In4Sb4Se3S in Cm was studied in vdW-DF-C09 (remark: doubtful: it includes the strain energy of another functional's geometry), where its excess enthalpy over a mechanical mixture of Pm InSbSe and Pm InSbS equals 0.126 meV per atom.